rev-vdW-DF2 run on MoCl5(a) + Si(a) → MoCl4(a) + SiCl(a) on tetragonal MoSi2(112) (Si-terminated) (remark: this method missed its lab check; the surface itself rearranges; a lower path, on which other bonds change too, may exist; further bonds break past the saddle) finished: Ea relative to separately adsorbed reactants = 0.83 eV
optB88-vdW//rev-vdW-DF2 run on surface step MoO2Cl2* + B* → MoO2Cl* + BCl* on the (111) face of molybdenum (remark: the same calculation in rev-vdW-DF2 missed its lab check; the barrier may be too low, as DFT didn't follow the whole path) finished: Ea relative to separately adsorbed reactants = 0.84 eV
r²SCAN+rVV10//rev-vdW-DF2 run on the reaction RuCl4* + SiCl3* → RuCl3* + SiCl4* on Ru/Si-terminated CsCl-type RuSi(110) (remark: the same calculation in rev-vdW-DF2 missed its lab check; the barrier may be too low, as DFT didn't follow the whole path; only an estimate, as no saddle converged) finished: Ea relative to separately adsorbed reactants = 1.34 eV
optB88-vdW//rev-vdW-DF2 run on the reaction HCOOH* + Cl* → HCOO* + HCl* on Rh(211) (remark: the same calculation in rev-vdW-DF2 missed its lab check; freeing the products takes more than this barrier; a reactant or product has no intact minimum) finished: Ea relative to separately adsorbed reactants = 0.85 eV
optB88-vdW//rev-vdW-DF2 run on surface step CH3CO* + O* → CH2CO* + OH* on the (111) face of nickel (remark: the same calculation in rev-vdW-DF2 missed its lab check; the barrier may be too low, as DFT didn't follow the whole path) finished: Ea relative to separately adsorbed reactants = 1.15 eV
RPBE//rev-vdW-DF2 run on WBr* + H* -> W* + HBr* on tungsten(110) (remark: a lower minimum lies just before the saddle) finished: Ea relative to separately adsorbed reactants = 2.77 eV
RPBE//rev-vdW-DF2 run on the reaction CHCHCHC* + O* → CCHCHC* + OH* on Ru(10-11) finished: Ea relative to separately adsorbed reactants = 1.46 eV
optB88-vdW//rev-vdW-DF2 run on reaction Ti(N(CH3)2)2* + H* → Ti(N(CH3)2)* + HN(CH3)2* on Si-terminated C49-TiSi2(021) (axes a < c < b) (remark: the same calculation in rev-vdW-DF2 missed its lab check; the saddle is only one stage's, and another may be higher; DFT didn't follow the whole path) finished: Ea relative to separately adsorbed reactants = 1.50 eV
r²SCAN+rVV10//rev-vdW-DF2 run on EtCp* + O* → cyclo[C(CHCH3)CHCHCHCH]* + OH* on Ir(211) (remark: the same calculation in rev-vdW-DF2 missed its lab check) finished: Ea relative to separately adsorbed reactants = 1.75 eV
r²SCAN+rVV10//rev-vdW-DF2 run on the reaction H2O* + Cl* → HCl* + OH* on Al-terminated Al3Ti(110) (remark: the same calculation in rev-vdW-DF2 missed its lab check; a lower minimum lies just before the saddle) finished: Ea relative to separately adsorbed reactants = 0.65 eV
r²SCAN+rVV10//rev-vdW-DF2 run on ε-TaN(10-11) surface reaction Ta(NH2)Cl(ad) + H(ad) → Ta(NH2)(ad) + HCl(ad) (N termination) (remark: the same calculation in rev-vdW-DF2 missed its lab check; freeing the products takes more than this barrier; only an estimate, as no saddle converged; a reactant or product has no intact minimum) finished: Ea relative to separately adsorbed reactants = 3.27 eV
rev-vdW-DF2 run on Al(CH3)2Cl + TaBr5 → Al(CH3)2BrCl + TaBr4 reaction with all species adsorbed on Al-terminated Al3Ta(110) (remark: this method missed its lab check; further bonds break past the saddle) finished: Ea relative to separately adsorbed reactants = 0.77 eV
RPBE//rev-vdW-DF2 run on the reaction H2O* + O* → 2 OH* on N/Ti-terminated TiN(100) (remark: a lower minimum lies just before the saddle; the top lies below the separated reactants or products) finished: Ea relative to separately adsorbed reactants = -0.43 eV
rev-vdW-DF2 run on conversion of adsorbed Al(CH3)2Cl2 and adsorbed ScCl2 into adsorbed Al(CH3)Cl2 and adsorbed Sc(CH3)Cl2 on Al/Sc-terminated Al3Sc(111) (remark: this method missed its lab check; the saddle is only one stage's, and another may be higher; DFT didn't follow the whole path) finished: Ea relative to separately adsorbed reactants = 0.94 eV
rev-vdW-DF2 run on step in which adsorbed H2O and adsorbed I react to give adsorbed HI and adsorbed OH on Al/Co-terminated CoAl(110) (remark: this method missed its lab check) finished: Ea relative to separately adsorbed reactants = 1.38 eV
r²SCAN+rVV10//rev-vdW-DF2 run on MoO2(NH2)Cl2* + H* → MoO2(NH2)Cl* + HCl* on the Mo/N-terminated β-Mo2N(001) surface (remark: the same calculation in rev-vdW-DF2 missed its lab check; close to its periodic image, so may depend on the cell's size; only an estimate, as no saddle converged) finished: Ea relative to separately adsorbed reactants = 1.79 eV